Computed values

Within r²SCAN+rVV10, Y6In2O [Fm-3m, no. 225] is found to have a volume per atom of 25.0 Å³/atom. Bi24PdTe23Se24 [P1, no. 1] was studied in r²SCAN+rVV10, where its calculated VBM–CBM gap equals 0.29 eV. NiPt7N16 [R-3, no. 148] was studied in r2SCAN, where its D_calc equals 12.45 g/cm3, its E_compound − E_competing phases equals 375 meV per atom and its cohesive energy equals 4.70 eV/atom. Within r²SCAN+U, CrTi2O5 [P-1, no. 2] is found to have a calculated Eg^dir of 0.84 eV. Within a fit to the RPA's screening (on r²SCAN's bands), CNSF5 [Pnma, no. 62] is found to have a screening wave vector of 1.43 Å⁻¹. AlSiCN [Pmn21, no. 31] was studied in derived from r²SCAN, and from the RPA on the lowest face (on RPBE's orbitals, with r²SCAN's relaxation), where its RPA Griffith toughness equals 1.362 MPa √m. the (001) FeB-type YCu surface was studied in r2SCAN, where its workfunction equals 3.14 eV. Ra3Sc4O9 [R-3m] was studied in HSE06, where its calculated VBM–CBM gap equals 5.12 eV. Within RPBE, the (110) surface of Th3Ni3Sb4 [I-43d] (remark: relaxed again to a volume 9% larger than its try's) is found to have an energy of carbon adsorption with the revised Perdew–Burke–Ernzerhof (RPBE) functional of 2.35 eV. TiW12Mo11O48 [Cmmm, no. 65] was studied in r²SCAN+U, where its volume per atom equals 11.7 Å³/atom. Within r2SCAN, the (103) MnNi7As2 surface [I4/mmm, no. 139] is found to have a workfunction of 4.46 eV. Within PBEsol, the (001) TiNb4C4 surface [I4/m, no. 87] is found to have an E_surf of 2.02 J m⁻².